Simulation summary

- monoclinic Na7Pd2As (C2/m): DFT-r2SCAN photon-energy span of the hyperbolic band 0.00 eV, C*_ab 10, L* 84, red–green coordinate a* -3, b* 9, plasma energy (minimum over polarisation directions) 1.94 eV